DFT results

cubic ScAl₃ (space group Pm3̄m, no. 221), I bound to the Sc vacancy by RPBE on rescaled r2SCAN geometries (remark: not checked against measurements; the small cell strains the interstitial, raising its energy) → log₁₀ cv for 50% I trapping at 100 °C (cv in vacancies per host atom) -32.7, log₁₀ cv for 50% I trapping at 400 °C (cv in vacancies per host atom) -18.6, log₁₀ cv for 50% I trapping at 800 °C (cv in vacancies per host atom) -12.0